reaction AlH3(N(CH3)3)* → AlH2(N(CH3)3)* + H* on Al-terminated θ-CuAl2(001) precovered with 2.2 acac per nm², 1.83 nm² cell, acac: acetylacetonate; optB88-vdW//rev-vdW-DF2 (remark: the same calculation in rev-vdW-DF2 missed its lab check on clean surfaces' barriers; the layer has a lower arrangement that the search missed; the barrier may be too high, as the path starts above the reactants' lowest state; the layer rearranges into a higher form than its reference, and a lower one may exist); energy of the transition state relative to the gas-phase reactant -0.14 eV
the reaction Ru(C2H5)Cp(CO)2* → Ru(cyclo[CCHCHCHCH])(C2H5)(CO)2* + H* on Ru(0001) precovered with 5.0 O per nm², 1.59 nm² cell; RPBE//rev-vdW-DF2; energy of the transition state relative to the gas-phase reactant 1.03 eV; energy of the transition state less that on the clean surface, both relative to the gas 0.89 eV
the reaction SiH2F2* → SiH2F* + F* on Rh(211); r²SCAN+rVV10//rev-vdW-DF2 (remark: the same calculation in rev-vdW-DF2 missed its lab check; it probably has a faster way to split; only an estimate, as no saddle converged; the slab's lower magnetic state isn't used; a reactant or product has no intact minimum); energy of the transition state relative to the gas-phase reactant -1.49 eV
reaction tmeda* → CH3N(CH3)CH2CHN(CH3)CH3* + H* on Al/Co-terminated CoAl(110), tmeda: tetramethylethylenediamine; RPBE//rev-vdW-DF2 (remark: the barrier may be too low, as DFT didn't follow the whole path); energy of the transition state relative to the gas-phase reactant 0.98 eV
reaction Mo((CH3)3CN)2(N(CH3)2)2* → Mo((CH3)3CN)(N(CH3)2)2* + (CH3)3CN* on Mo(110) precovered with 2.3 (CH3)3CN per nm², surface cell area 1.75 nm²; RPBE//rev-vdW-DF2; energy of the transition state relative to the gas-phase reactant 5.00 eV; energy of the transition state less that on the clean surface, both relative to the gas 5.23 eV
the reaction BHF2* → BHF* + F* on Ir(111); optB88-vdW//rev-vdW-DF2 (remark: the same calculation in rev-vdW-DF2 missed its lab check; the path may rise further; only an estimate, as no saddle converged; a reactant or product has no intact minimum; further bonds break past the saddle); energy of the transition state relative to the gas-phase reactant -0.24 eV
*SiBrI3 → *SiI3 + *Br on t-WSi2(112) (tetragonal phase, Si-terminated); optB88-vdW//rev-vdW-DF2 (remark: the same calculation in rev-vdW-DF2 missed its lab check; the barrier may be far too high, as the path may not begin at the reactant's lowest pose; the saddle is mainly another motion than the bond's breaking; further bonds break past the saddle); energy of the transition state relative to the gas-phase reactant -1.33 eV
SiH2I2* → SiH2I* + I* on the Si/Ti-terminated C54-TiSi2(131) surface (lattice parameters a < b < c); rev-vdW-DF2 (remark: this method missed its lab check; it probably has a faster way to split); energy of the transition state relative to the gas-phase reactant -2.20 eV
the reaction SiCl3CH3* → SiCl2CH3* + Cl* on Si-terminated hexagonal MoSi2(10-11); RPBE//rev-vdW-DF2; energy of the transition state relative to the gas-phase reactant 1.37 eV
Si3H8* → SiH3SiHSiH3* + H* on Ru/Si-terminated RuSi(110) with the CsCl structure; rev-vdW-DF2 (remark: this method missed its lab check; the surface itself rearranges; it probably has a faster way to split); energy of the transition state relative to the gas-phase reactant -3.20 eV
Al(CH3)Cl2(ads) → Al(CH3)Cl(ads) + Cl(ads) on the Co(0001) surface; optB88-vdW//rev-vdW-DF2 (remark: the same calculation in rev-vdW-DF2 missed its lab check; an earlier saddle may be higher; a reactant or product has no intact minimum; further bonds break past the saddle); energy of the transition state relative to the gas-phase reactant -1.76 eV
the reaction NiCp2* → Ni(cyclo[CCHCHCHCH])(Cp)* + H* on Ni/Si-terminated NiSi(111) precovered with 2.6 H per nm², 1.54 nm² cell; RPBE//rev-vdW-DF2 (remark: any barrier to entering the layer is left out); energy of the transition state relative to the gas-phase reactant 0.79 eV